DFT results

DFT-HSE06 predicts that the Zr(Ru)^× defect in rhombohedral Zr2RuZn3 (#166) (supercell size: 24 atoms) has a density of states N(E) averaged over approximately EF ± 0.4 eV of 0.665 states/eV per atom.

DFT-r2SCAN gives the K(La) defect (next to 2 Ge and 1 In) in monoclinic La4InGe (#11) (on 1 of 16 sublattice sites) a density of states N(E) averaged over approximately EF ± 0.4 eV of 0.986 states/eV per atom.